1. monoclinic Bi₂Y₂Se₃Te₃ (space group Cm): MS2 theoretical E_g^dir 1.109 eV
2. trigonal HfGeSi₂O₈ (space group P3m1): PBE0@PBE theoretical E_g^dir 6.683 eV
3. hexagonal LaN (space group P6₃mc), lattice parameters set to AcN values: hybrid DFT (HSE06) theoretical E_g^dir 2.643 eV
4. orthorhombic AlGa₅As₆ (space group C222): DFT (PBE) theoretical E_g^dir 0.401 eV
5. tetragonal TiPbO₃, biaxial ε_∥ = -2%, (001) plane: r2SCANh theoretical E_g^dir 3.758 eV
6. Mo2Te3S, sheet, +4.8% biaxial strain in its plane: HSE06@PBE theoretical E_g^dir 1.095 eV
7. cubic Be₃NF₃ (space group Pm3̄m): DFT (PBEsol) theoretical E_g^dir 6.486 eV
8. trigonal ordered Cd₀.₅Zn₀.₅Te (space group P3m1): DFT (r2SCAN) theoretical E_g^dir 1.320 eV
9. orthorhombic LaInO3 (space group Pnma): optB88-vdW theoretical E_g^dir 2.933 eV
10. trigonal Pb₃Se₂Te (space group P3̄m1), biaxial ε_∥ = -0.75%, (0001) plane: LDA (VWN) theoretical E_g^dir 0.296 eV
11. ScTaO4 (space group Cmmm), -3% biaxial strain in the (100) plane: hybrid DFT (HSE06) theoretical E_g^dir 4.072 eV
12. tetragonal ZrO₂ (space group P4₂/nmc): DFT (r2SCAN) theoretical E_g^dir 4.682 eV [measured: ZrO2 (tetragonal, P42/nmc): smallest direct gap 5.87 eV (film, nanostructure, 5 nm layers in Al2O3 nanolaminate, Al2O3 absorption subtracted, optical transmission and reflection)]